Relaxed structures from a DFT study of Rh on W's site at the 1/2⟨111⟩ 71° mixed dislocation in W (Im-3m)

They can include metastable forms and reference structures, such as a clean host or a free molecule. Learned potentials proposed many of the starting structures, and made any amorphous part.

The defect in the dipole's cell (RhW608), relaxed in PBEsol with the first 414 atoms held:
609
Lattice="37.532 0 -0.4553 1.2473 31.2353 0.4388 0 0 8.1959" pbc="T T T"
W 36.922 8.81 -0.157
W 33.022 10.916 -0.154
W 36.726 13.341 -0.213
W 25.342 1.913 -0.13
W 33.29 2.059 -0.055
W 29.279 4.149 -0.1
W 21.42 4.219 -0.142
W 37.208 4.397 -0.07
W 25.363 6.362 -0.116
W 33.159 6.452 -0.11
W 17.566 6.561 -0.118
W 29.231 8.595 -0.12
W 21.526 8.669 -0.101
W 25.385 10.83 -0.106
W 17.797 11.057 -0.054
W 21.614 13.177 -0.065
W 37.399 0.061 0.01
W 13.908 8.953 -0.039
W 6.756 9.249 0.12
W 10.371 11.446 0.058
W 6.653 13.708 0.131
W 2.994 11.273 0.212
W 22.564 31.059 0.244
W 3.523 6.744 0.343
W 3.838 2.419 0.469
W 7.911 0.322 0.568
W 7.907 4.784 0.565
W 15.943 0.062 0.672
W 20.04 2.066 0.737
W 11.978 2.424 0.666
W 35.546 11.012 0.735
W 27.98 1.911 0.811
W 24.043 4.155 0.781
W 31.907 4.207 0.823
W 16.131 4.413 0.751
W 27.957 6.356 0.797
W 20.171 6.474 0.792
W 35.771 6.537 0.798
W 12.288 6.76 0.789
W 24.091 8.611 0.802
W 31.803 8.641 0.783
W 16.423 8.842 0.838
W 27.934 10.818 0.79
W 20.313 10.959 0.836
W 35.968 2.169 0.872
W 12.826 11.303 0.92
W 16.62 13.393 0.892
W 16.709 17.959 0.935
W 9.076 9.259 1.008
W 9.16 13.718 0.997
W 12.926 15.843 0.955
W 9.161 18.182 1.005
W 5.337 20.39 1.029
W 12.977 20.359 0.983
W 16.852 22.491 0.982
W 9.16 22.655 1.008
W 13.052 24.835 1.013
W 5.264 24.85 1.003
W 17.036 26.93 1.043
W 9.16 27.111 1.008
W 5.193 29.272 0.968
W 13.122 29.267 1.047
W 5.451 11.428 1.072
W 1.678 13.475 1.123
W 5.385 15.907 1.051
W 1.912 8.925 1.174
W 2.36 4.516 1.311
W 6.277 6.861 1.318
W 2.561 0.18 1.399
W 6.558 2.53 1.437
W 10.575 0.283 1.526
W 14.682 2.297 1.61
W 10.719 4.663 1.593
W 22.698 1.971 1.667
W 30.627 1.967 1.747
W 26.66 4.128 1.707
W 18.784 4.309 1.671
W 34.549 4.293 1.742
W 22.768 6.404 1.702
W 30.556 6.389 1.712
W 14.949 6.658 1.708
W 26.66 8.584 1.707
W 18.968 8.748 1.732
W 34.368 8.715 1.682
W 30.483 10.849 1.685
W 22.843 10.88 1.731
W 11.452 9.096 1.848
W 15.3 11.17 1.795
W 19.111 13.28 1.779
W 15.421 15.735 1.838
W 7.911 11.514 1.931
W 11.654 13.638 1.864
W 7.902 15.95 1.929
W 11.69 18.141 1.892
W 15.507 20.279 1.878
W 7.886 20.421 1.924
W 4.017 22.598 1.932
W 11.729 22.629 1.912
W 15.649 24.765 1.923
W 7.863 24.883 1.917
W 3.912 27.032 1.891
W 11.777 27.084 1.933
W 7.839 29.327 1.903
W 4.376 9.074 2.019
W 4.16 13.613 1.998
W 4.102 18.114 1.963
W 15.78 29.173 1.978
W 19.877 31.177 2.043
W 0.517 11.131 2.072
W 0.861 6.637 2.158
W 35.952 31.177 2.249
W 5.245 0.282 2.342
W 1.129 2.289 2.257
W 5.096 4.655 2.27
W 9.261 2.533 2.429
W 13.256 0.18 2.469
W 17.369 2.176 2.541
W 9.531 6.867 2.54
W 36.726 13.341 2.519
W 25.342 1.913 2.602
W 29.279 4.149 2.632
W 21.42 4.219 2.59
W 13.451 4.529 2.555
W 25.363 6.362 2.616
W 33.159 6.452 2.622
W 17.566 6.561 2.614
W 29.231 8.595 2.612
W 21.526 8.669 2.631
W 36.922 8.81 2.575
W 25.385 10.83 2.626
W 33.022 10.916 2.578
W 37.399 0.061 2.742
W 33.29 2.059 2.677
W 37.208 4.397 2.662
W 13.908 8.953 2.693
W 17.797 11.057 2.678
W 21.614 13.177 2.667
W 14.137 13.515 2.74
W 17.91 15.619 2.723
W 10.371 11.446 2.79
W 10.42 15.925 2.807
W 14.206 18.062 2.78
W 6.628 18.173 2.849
W 18.023 20.182 2.768
W 10.435 20.409 2.82
W 6.588 22.644 2.835
W 14.294 22.57 2.815
W 18.254 24.677 2.832
W 2.66 24.786 2.824
W 10.456 24.877 2.831
W 6.541 27.09 2.815
W 2.529 29.18 2.769
W 10.478 29.326 2.844
W 6.756 9.249 2.852
W 2.994 11.273 2.944
W 6.653 13.708 2.863
W 2.88 15.809 2.904
W 2.798 20.323 2.869
W 14.401 27.02 2.856
W 18.451 29.062 2.905
W 22.564 31.059 2.976
W 3.523 6.744 3.075
W 3.838 2.419 3.201
W 7.911 0.322 3.3
W 7.907 4.784 3.297
W 15.943 0.062 3.404
W 11.978 2.424 3.398
W 27.98 1.911 3.543
W 20.04 2.066 3.469
W 24.043 4.155 3.513
W 16.131 4.413 3.483
W 27.957 6.356 3.529
W 20.171 6.474 3.524
W 35.771 6.537 3.53
W 12.288 6.76 3.521
W 24.091 8.611 3.534
W 31.803 8.641 3.515
W 27.934 10.818 3.522
W 35.546 11.012 3.467
W 35.968 2.169 3.604
W 31.907 4.207 3.555
W 16.423 8.842 3.57
W 20.313 10.959 3.568
W 16.62 13.393 3.624
W 9.076 9.259 3.741
W 12.826 11.303 3.652
W 9.16 13.718 3.729
W 12.926 15.843 3.687
W 16.709 17.959 3.667
W 9.161 18.182 3.737
W 12.977 20.359 3.715
W 16.852 22.491 3.714
W 9.16 22.655 3.74
W 13.052 24.835 3.745
W 5.264 24.85 3.735
W 9.16 27.111 3.74
W 5.193 29.272 3.7
W 5.451 11.428 3.804
W 5.385 15.907 3.783
W 5.337 20.39 3.761
W 17.036 26.93 3.775
W 13.122 29.267 3.779
W 1.912 8.925 3.906
W 1.678 13.475 3.855
W 2.36 4.516 4.043
W 6.277 6.861 4.05
W 2.561 0.18 4.131
W 6.558 2.53 4.169
W 10.576 0.283 4.258
W 14.682 2.297 4.342
W 10.719 4.663 4.325
W 22.698 1.971 4.399
W 26.66 4.128 4.439
W 18.784 4.309 4.403
W 22.768 6.404 4.434
W 30.556 6.389 4.444
W 14.949 6.658 4.44
W 26.66 8.584 4.439
W 34.368 8.715 4.414
W 30.483 10.849 4.417
W 30.627 1.967 4.479
W 34.549 4.293 4.474
W 18.968 8.748 4.464
W 22.843 10.88 4.463
W 15.3 11.17 4.526
W 19.111 13.28 4.511
W 11.452 9.096 4.58
W 11.655 13.638 4.596
W 15.421 15.735 4.57
W 11.69 18.141 4.624
W 15.507 20.279 4.61
W 11.729 22.629 4.644
W 7.863 24.883 4.649
W 3.912 27.032 4.623
W 7.839 29.327 4.635
W 7.911 11.514 4.663
W 4.16 13.613 4.73
W 7.902 15.95 4.661
W 4.102 18.114 4.695
W 7.886 20.421 4.656
W 4.017 22.598 4.664
W 15.649 24.765 4.655
W 11.777 27.084 4.665
W 15.78 29.173 4.71
W 4.376 9.074 4.751
W 0.517 11.131 4.804
W 19.877 31.177 4.775
W 0.861 6.637 4.89
W 1.129 2.289 4.989
W 5.096 4.655 5.002
W 35.952 31.177 4.981
W 5.245 0.282 5.074
W 13.256 0.18 5.201
W 9.261 2.533 5.161
W 25.342 1.913 5.334
W 17.369 2.176 5.273
W 21.42 4.219 5.322
W 13.451 4.529 5.287
W 25.363 6.362 5.348
W 17.566 6.561 5.346
W 9.53 6.866 5.272
W 29.231 8.595 5.344
W 36.922 8.81 5.307
W 33.022 10.916 5.31
W 36.726 13.341 5.251
W 33.29 2.059 5.409
W 29.279 4.149 5.364
W 37.207 4.397 5.394
W 33.159 6.452 5.354
W 21.526 8.669 5.363
W 13.908 8.953 5.425
W 25.385 10.83 5.358
W 17.797 11.057 5.41
W 21.614 13.177 5.399
W 37.399 0.061 5.474
W 10.371 11.446 5.522
W 14.137 13.515 5.472
W 17.91 15.619 5.455
W 10.42 15.925 5.539
W 14.206 18.062 5.511
W 18.023 20.182 5.5
W 14.294 22.57 5.547
W 6.541 27.09 5.547
W 2.529 29.18 5.501
W 6.756 9.249 5.584
W 6.653 13.708 5.595
W 2.88 15.809 5.636
W 6.628 18.173 5.581
W 2.798 20.323 5.601
W 10.435 20.409 5.552
W 6.588 22.644 5.567
W 18.254 24.677 5.564
W 2.66 24.786 5.556
W 10.456 24.877 5.563
W 14.401 27.02 5.588
W 18.451 29.062 5.637
W 10.478 29.326 5.576
W 2.994 11.273 5.676
W 22.564 31.059 5.708
W 3.523 6.744 5.807
W 3.838 2.419 5.933
W 7.911 0.322 6.032
W 7.907 4.784 6.029
W 15.943 0.062 6.136
W 11.978 2.424 6.13
W 20.04 2.066 6.201
W 24.043 4.155 6.245
W 16.131 4.413 6.215
W 31.803 8.641 6.246
W 35.546 11.012 6.199
W 27.98 1.911 6.275
W 35.968 2.169 6.336
W 31.907 4.207 6.287
W 27.957 6.356 6.261
W 20.171 6.474 6.256
W 35.771 6.537 6.262
W 12.288 6.76 6.253
W 24.091 8.611 6.266
W 16.423 8.842 6.302
W 27.934 10.818 6.254
W 20.313 10.959 6.3
W 12.826 11.303 6.384
W 16.62 13.393 6.356
W 12.926 15.843 6.419
W 16.709 17.959 6.399
W 12.977 20.359 6.447
W 16.852 22.491 6.446
W 5.193 29.272 6.432
W 9.076 9.26 6.472
W 5.451 11.428 6.536
W 9.16 13.718 6.46
W 5.385 15.907 6.515
W 9.161 18.182 6.469
W 5.337 20.39 6.493
W 9.16 22.655 6.472
W 13.052 24.835 6.477
W 5.264 24.85 6.467
W 17.036 26.93 6.507
W 9.16 27.111 6.472
W 13.122 29.267 6.511
W 1.912 8.925 6.638
W 1.678 13.475 6.587
W 2.36 4.516 6.775
W 6.277 6.861 6.782
W 2.561 0.18 6.863
W 6.558 2.53 6.901
W 10.575 0.283 6.99
W 22.698 1.971 7.132
W 14.682 2.297 7.074
W 18.784 4.309 7.135
W 10.719 4.663 7.057
W 34.368 8.715 7.146
W 30.483 10.849 7.149
W 30.627 1.967 7.211
W 26.66 4.128 7.171
W 34.549 4.293 7.206
W 22.768 6.404 7.166
W 30.556 6.389 7.176
W 14.949 6.658 7.172
W 26.66 8.584 7.171
W 18.968 8.748 7.196
W 22.843 10.88 7.195
W 19.111 13.28 7.243
W 11.452 9.096 7.312
W 15.3 11.17 7.259
W 11.654 13.638 7.328
W 15.421 15.735 7.302
W 15.507 20.279 7.342
W 7.911 11.514 7.395
W 7.902 15.95 7.393
W 4.102 18.114 7.427
W 11.69 18.141 7.356
W 7.886 20.421 7.388
W 4.017 22.598 7.396
W 11.729 22.629 7.376
W 15.649 24.765 7.387
W 7.863 24.883 7.381
W 3.912 27.032 7.355
W 11.777 27.084 7.397
W 15.78 29.173 7.442
W 7.839 29.327 7.367
W 4.376 9.074 7.483
W 0.517 11.131 7.536
W 4.16 13.613 7.462
W 19.877 31.177 7.507
W 0.861 6.637 7.622
W 1.129 2.289 7.721
W 5.096 4.655 7.734
W 35.952 31.177 7.713
W 5.245 0.282 7.806
W 13.256 0.18 7.933
W 9.261 2.532 7.893
W 17.369 2.176 8.005
W 13.451 4.529 8.019
W 9.531 6.866 8.004
W 14.137 13.515 8.204
W 17.91 15.619 8.187
W 14.206 18.062 8.244
W 18.023 20.182 8.232
W 2.529 29.18 8.234
W 10.42 15.925 8.271
W 6.628 18.173 8.313
W 2.798 20.323 8.333
W 10.435 20.409 8.284
W 6.588 22.644 8.299
W 14.294 22.57 8.279
W 18.254 24.677 8.296
W 2.66 24.786 8.288
W 10.456 24.877 8.295
W 14.401 27.02 8.32
W 6.541 27.09 8.279
W 10.478 29.326 8.308
W 2.88 15.809 8.368
W 18.451 29.062 8.369
W 29.191 13.066 -0.134
W 26.237 24.382 0.159
W 22.364 26.713 0.157
W 26.554 28.708 0.276
W 30.691 26.553 0.423
W 30.571 30.953 0.368
W 34.683 28.944 0.455
W 35.304 20.106 0.647
W 34.949 24.601 0.557
W 35.434 15.553 0.691
W 31.663 17.624 0.722
W 31.455 22.169 0.727
W 24.131 13.101 0.823
W 31.717 13.124 0.752
W 27.919 15.29 0.788
W 27.916 19.713 0.8
W 20.401 15.506 0.877
W 24.172 17.613 0.851
W 20.527 20.072 0.92
W 24.394 22.155 0.869
W 1.449 22.524 1.033
W 20.87 24.58 1.005
W 1.268 26.945 0.973
W 1.591 18.018 1.08
W 25.088 26.584 1.113
W 21.135 28.944 1.103
W 25.244 30.958 1.186
W 29.487 24.314 1.334
W 29.254 28.701 1.265
W 33.256 31.056 1.314
W 33.442 26.712 1.397
W 37.38 29.069 1.386
W 37.807 20.227 1.527
W 33.909 22.311 1.55
W 37.578 24.701 1.462
W 34.229 13.22 1.637
W 37.921 15.684 1.57
W 34.144 17.761 1.595
W 30.374 19.813 1.635
W 26.658 13.058 1.711
W 30.436 15.331 1.666
W 26.661 17.52 1.724
W 26.792 21.991 1.679
W 22.895 15.4 1.76
W 19.203 17.848 1.822
W 23.008 19.945 1.795
W 19.402 22.396 1.877
W 23.523 24.48 1.923
W 19.687 26.826 1.962
W 23.839 28.818 2.045
W 27.901 26.444 2.124
W 27.908 30.915 2.141
W 31.971 28.811 2.237
W 36.136 26.839 2.329
W 36.426 22.429 2.421
W 32.277 24.494 2.372
W 32.941 15.426 2.544
W 36.627 17.897 2.474
W 32.829 19.96 2.51
W 29.191 13.066 2.598
W 25.401 15.319 2.643
W 29.17 17.531 2.588
W 29.093 21.972 2.606
W 21.69 17.73 2.707
W 25.464 19.807 2.657
W 21.921 22.289 2.756
W 26.274 24.368 2.885
W 22.364 26.711 2.889
W 26.556 28.707 3.007
W 30.572 30.954 3.1
W 30.698 26.566 3.152
W 34.683 28.944 3.186
W 34.951 24.6 3.29
W 35.433 15.553 3.423
W 35.304 20.107 3.379
W 31.448 22.152 3.448
W 31.717 13.125 3.485
W 27.918 15.289 3.522
W 31.66 17.628 3.452
W 27.92 19.732 3.523
W 24.13 13.101 3.555
W 20.401 15.507 3.608
W 24.172 17.609 3.586
W 24.392 22.153 3.596
W 20.527 20.073 3.653
W 20.87 24.581 3.738
W 1.268 26.945 3.704
W 1.591 18.018 3.812
W 1.451 22.524 3.766
W 25.097 26.577 3.841
W 21.136 28.944 3.835
W 25.244 30.958 3.917
W 29.256 28.704 3.999
W 33.255 31.054 4.046
W 29.498 24.381 4.078
W 33.445 26.714 4.132
W 37.38 29.068 4.118
W 37.576 24.701 4.194
W 37.921 15.685 4.302
W 34.144 17.759 4.327
W 37.805 20.227 4.258
W 33.901 22.311 4.287
W 26.659 13.059 4.442
W 34.229 13.22 4.368
W 30.437 15.328 4.397
W 30.375 19.806 4.384
W 26.772 21.98 4.433
W 22.896 15.401 4.492
W 26.666 17.532 4.457
W 23.007 19.948 4.529
W 19.204 17.848 4.554
W 19.402 22.396 4.609
W 23.531 24.479 4.655
W 19.688 26.826 4.694
W 23.838 28.818 4.776
W 27.895 26.462 4.856
W 27.908 30.916 4.873
W 31.97 28.808 4.969
W 32.277 24.484 5.102
W 36.137 26.838 5.062
W 36.627 17.897 5.207
W 32.828 19.963 5.243
W 36.43 22.428 5.152
W 29.191 13.066 5.33
W 32.941 15.428 5.275
W 29.167 17.535 5.322
W 29.082 21.999 5.334
W 25.401 15.318 5.374
W 21.689 17.73 5.439
W 25.463 19.811 5.395
W 21.929 22.291 5.487
W 26.292 24.376 5.619
W 22.366 26.712 5.619
W 26.554 28.709 5.739
W 30.573 30.954 5.832
W 30.706 26.566 5.897
W 34.684 28.945 5.919
W 34.947 24.599 6.022
W 35.303 20.106 6.111
W 31.718 13.123 6.216
W 35.434 15.552 6.154
W 31.667 17.615 6.184
W 31.431 22.153 6.204
W 24.13 13.101 6.287
W 27.918 15.291 6.252
W 20.401 15.506 6.34
W 24.172 17.611 6.317
W 27.923 19.738 6.266
W 24.407 22.16 6.342
W 20.527 20.074 6.384
W 1.268 26.945 6.436
W 1.591 18.018 6.544
W 1.451 22.524 6.497
W 20.87 24.581 6.469
W 25.093 26.582 6.572
W 21.135 28.944 6.567
W 25.244 30.958 6.649
W 29.255 28.703 6.73
W 29.429 24.371 6.787
W 33.254 31.053 6.778
W 37.577 24.702 6.926
W 33.443 26.711 6.865
W 37.38 29.069 6.85
W 37.921 15.684 7.034
W 37.806 20.227 6.99
W 33.907 22.31 7.014
W 34.229 13.221 7.101
W 30.435 15.33 7.129
W 34.144 17.763 7.06
W 30.381 19.8 7.106
W 26.658 13.058 7.175
W 22.896 15.401 7.224
W 26.663 17.528 7.186
W 26.801 22.026 7.176
W 19.204 17.848 7.286
W 23.008 19.946 7.261
W 19.404 22.396 7.34
W 23.521 24.484 7.383
W 19.688 26.826 7.426
W 23.838 28.818 7.508
W 27.887 26.451 7.593
W 27.908 30.916 7.605
W 31.972 28.812 7.704
W 32.268 24.476 7.836
W 36.137 26.839 7.793
W 36.628 17.897 7.939
W 36.429 22.429 7.884
W 32.942 15.425 8.008
W 32.826 19.965 7.976
W 25.401 15.318 8.106
W 29.17 17.53 8.051
W 25.473 19.817 8.119
Rh 29.108 21.933 8.07
W 21.689 17.73 8.17
W 21.924 22.29 8.219
